| Formula | Symmetry | Case | Theory | Remark | Result |
|---|---|---|---|---|---|
| germanium (Ge) | - | defect pair of a C substitutional and a S substitutional, at the measured lattice, charge 0, C3v symmetry, local vibrational mode: the 2nd highest of 2 | RPBE | - | harmonic vibrational frequency (64-site supercell, single k-point) 297 cm^-1 |
| bare ruthenium (0001) substrate | - | band of the antisymmetric deformation of CH3 bonded to Al (2 modes per cell) at the reacting site before the step AlMe2* → AlMe* + Me* (earlier: AlMe3 monomer dissociates at its bond to Me), 1.0 nm² per periodic cell | rev-vdW-DF2 | such values missed their lab check in r2SCAN+rVV10; one Me had left the Al atom beforehand, which the equation doesn't show; other bonds also changed, which the equation doesn't show | intensity-weighted mean harmonic frequency 1388 cm^-1 |
| bare Mo(110) | - | band of the symmetric C-H stretch of CH3 bonded to N (one mode per cell) at the reacting site after the step NMe2* → NMe* + CH3* (earlier: NMe2 is adsorbed alone), 1.1 nm² cell | PBEsol | such values missed their lab check in r2SCAN+rVV10; the product may have lower forms | harmonic wavenumber 2903 cm^-1 |
| a-InGaZnO₄ (6.9 OH/nm²) | - | band of the bend of OH bonded to In and Zr (the lower in wavenumber of 2 such; one mode per cell) at the reacting site before the step O-ZrCl3* + H2O → O-ZrCl2(OH)* + HCl (earlier: ZrCl4 binds at O-H and loses Cl as HCl), 1.2 nm² per periodic cell | rev-vdW-DF2 | such values missed their lab check in r2SCAN+rVV10; one small patch, and a learned potential made the glass; other bonds also changed, which the equation doesn't show | harmonic wavenumber 985 cm^-1 |
| Q³ α-cristobalite SiO₂(101) surface (4.9 SiOH nm⁻²) | - | band of the rock of CH3 bonded to N (mixed with the antisymmetric deformation of CH3 bonded to N; the highest in wavenumber of 3 such; 2 modes per cell) at the reacting site after the step O-Mo(NMe2)3* → O-MoH(NMe2)2* + MeN=CH2 (earlier: Mo(NMe2)4 binds at O-H and loses NMe2 as HNMe2), 1.6 nm² per periodic cell | rev-vdW-DF2 | such values missed their lab check in r2SCAN+rVV10; the product may have lower forms | intensity-weighted mean harmonic frequency 1239 cm^-1 |
| 2×1-reconstructed (100) face of silicon with one hydrogen atom chemisorbed on every dimer atom | - | band of the skeletal bend at C bonded to three C and Ru (mixed with the skeletal bend at Ru bonded to five C and two Si; the lower in wavenumber of 2 such; one mode per cell) at the reacting site after the step Si-H* + Ru(EtCp)(dmpd) → Si-Ru(EtCp)* + Hdmpd (dmpd = 2,4-dimethylpentadienyl), 1.2 nm² per periodic cell | r2SCAN+rVV10 | the product may have lower forms | harmonic wavenumber 441 cm^-1; harmonic frequency with H replaced by D 401 cm^-1 |
| bare Ni(111) | - | band of the Ni-O stretch of O bonded to Mo and Ni (2 modes per cell) at the reacting site after the step MoO2Cl2 → MoO2Cl* + Cl*, 0.8 nm² cell | r2SCAN+rVV10 | such values missed their lab check in r2SCAN+rVV10; the product may have lower forms | intensity-weighted mean harmonic frequency 344 cm^-1 |
| monoclinic ZrO2 | P21/c | N on O's site next to Si on Zr's site, charge +2, at a 3-fold site of O, C1 symmetry, local vibrational mode: the only one, mainly a stretch of O-N | PBEsol at r2SCAN's lattice | its lab check passed, but had no case like this | harmonic wavenumber 1084 cm^-1 |
| hydroxylated monoclinic HfO2(-111), with 2.3 terminal OH and 2.3 bridging OH per nm² | - | band of the bend of OH bonded to two Hf (the lower in wavenumber of 2 such; 2 modes per cell) at the reacting site before the step O-H* + SiH3(NSi2H6) → O-SiH3* + disilazane, 1.3 nm² cell | PBEsol | such values missed their lab check in r2SCAN+rVV10 | intensity-weighted mean harmonic frequency 1015 cm^-1 |
| β-phase Si₃N₄ (0001) surface with areal densities of 6.0 NH₂/nm² and 6.0 NH/nm² | - | band of the antisymmetric N-C stretch of CH3 bonded to N (2 modes per cell) at the reacting site before the step N-Hf(NH2)(NMe2)2* + NH3 → N-Hf(NH2)2(NMe2)* + HNMe2 (earlier: Hf(NMe2)4 binds at N-H and loses NMe2 as HNMe2, then NH3 replaces the grafted group's NMe2 with NH2, releasing HNMe2), 1.5 nm² per periodic cell | r2SCAN+rVV10 | such values missed their lab check in r2SCAN+rVV10 | intensity-weighted mean harmonic frequency 1173 cm^-1; harmonic frequency with H replaced by D 1171 cm^-1 |
| zinc monoxide (ZnO) | - | defect pair of an Ag atom occupying a Zn lattice site and a Li interstitial, charge 0, Cs symmetry, local vibrational mode: the 2nd highest of 6 | HSE06 at r2SCAN's lattice | its lab check passed, but had no case like this; may lie within the host's longitudinal optical band | harmonic wavenumber 619 cm^-1 |
| otherwise H-saturated 2×1 Si₀.₂₅Ge₀.₇₅(001) surface | - | band of the twist of BH2 bonded to two Si (mixed with the wag of H bonded to B and Si; one mode per cell) at the reacting site after the step B2H6(g) → BH3* + BH3(g) (at the two atoms of one dimer (bare Si and bare Si)), 2.5 nm² per periodic cell | rev-vdW-DF2 | the product may have lower forms | harmonic wavenumber 913 cm^-1 |